Simulation summary

compound; system; theory; remark; result
vacuum-separated Hf0.5Zr0.5O2 (101) slab containing 3 cation planes and constructed from the tetragonal structure (space group P42/nmc); 3.6 × 3.6 × 5.2 Å indexing cell, Hf,Zr alternating planes, laterally relaxed, areas of the bulk-cut cell, bare; one-shot HSE06 on r²SCAN+rVV10 orbitals and geometries; "not checked against measurements; the k-mesh can miss a band edge"; "E_vac − E_CBM(bulk) at the surface with the higher vacuum level 2.27 eV; bulk-referenced electron affinity (lower-vacuum-level side) 2.24 eV"
freestanding ZrO2 membrane with (100) faces and 6 cation layers, derived from the centrosymmetric Pbcn polymorph; indexed with a = 5.0 Å, b = 5.6 Å, c = 5.2 Å, 1 × (O → NH) per 29 Å² on each surface; r²SCAN+rVV10; "not checked against measurements; the Pbcn crystal isn't quite a minimum; it may have no barrier to the lower form; sensitive to the arrangement of H; only metastable; the k-mesh can miss a band edge"; depth of the bulk conduction band minimum below the mean vacuum level of the two faces 1.63 eV